DFT results

melt-quenched amorphous InGaZnO4 (quench rate 270 K/ps), O atom (bonded to 2 In, 1 Ga and 1 Zn at 1.89 to 2.24 Å), defect-free, quenched sample 2 / DFT (r2SCAN) (remark: such values missed their lab check; a learned potential made the glass) / quadrupole coupling C_Q of ¹⁷O: 2.21 MHz / field-gradient asymmetry η: 0.87